First-principles data

| Compound | Space group | Functional | Remark | Net moment [μB/atom] |
|---|---|---|---|---|
| monoclinic Rb2AgAuSe2 | P2/m | r2SCAN | - | 0.00 |
| triclinic K3Ag3F13 | P1 | r2SCAN+rVV10 | the magnetic order is undecided | 0.05 |
| Sc7Sn2B10 | P-6m2 | PBE | - | 0.00 |
| Ba2AuBi6 | Fm-3m | r2SCAN+rVV10 | - | 0.00 |
| Pb5CuF12 | Cmm2 | r2SCAN | the magnetic order is undecided | 0.06 |
| tetragonal LaCrN2 | P4/mmm | PBE | - | 0.00 |
| orthorhombic MgBeF4 | Pmn2_1 | PBE | - | 0.00 |
| Cu2ZnTiS4 | P-42m | HSE06 | - | 0.00 |
| trigonal ordered Mg1.25Hg0.75F3 | P-31m | r2SCAN | - | 0.00 |
| NiTa2Se3S2 | Cmcm | r2SCAN+rVV10 | - | 0.00 |
| hexagonal ScSCl | P6_3mc | PBE | - | 0.00 |
| monoclinic ZrO2 | C2/m | PBEsol | - | 0.00 |
| CsCdAs | P-6m2 | r2SCAN | - | 0.00 |
| monoclinic V2O3H(OH)2 | C2/m | r2SCAN | - | 0.30 |
| monoclinic SrPt2Bi2 | P2_1/m | r2SCAN+rVV10 | - | 0.00 |
| delafossite CuNbN2 | - | r2SCAN+rVV10 | - | 0.00 |
| rhombohedral Y2Mo2Co15 | R-3m | r2SCAN | - | 1.25 |
| tetragonal KCuS | P4/nmm | r2SCAN+rVV10 | - | 0.00 |
| orthorhombic Cs2CrSe2 | Immm | r2SCAN | - | 0.00 |
| tetragonal Cs2AgCuBr6 | I4/mmm | HSEsol | - | 0.00 |
| Sc2Ni3Ge | P63/mmc | r2SCAN | - | 0.00 |
| Co2Mn3F10 | C2/m | r2SCAN+U | - | 0.60 |
| hexagonal TaV2C2P | P6_3/mmc | r2SCAN | - | 0.00 |
| Li2CoGe | F-43m | r2SCAN | - | 0.00 |
| tetragonal SCl4F2 | I-4 | r2SCAN+D4 | - | 0.00 |
| Ba4Fe2S4I5 | I4/m | PBE | - | 0.07 |
| rhombohedral Cr4Si3F24 | R-3 | r2SCAN+U | - | 0.19 |
| Ba2Mn3Sb2Te2 | P-4m2 | r2SCAN | - | 0.56 |
| tetragonal MnCo | I4_1/amd | PBE | - | 0.00 |
| trigonal HfZr2Ir3Sb3 | P3m1 | r2SCAN | - | 0.00 |
| cubic TaMn | Pm-3m | r2SCAN | - | 0.00 |
| rhombohedral Mg7Bi5 | R3m | r2SCAN+rVV10 | - | 0.00 |